DFT results

orthorhombic LuScInF7 [No. 38]
functional: r2SCAN+rVV10
volume: 15.1 Å³/atom

tetragonal Ba4Hf3O10 [No. 139], external pressure of 4 GPa
functional: OFR2
volume: 14.7 Å³/atom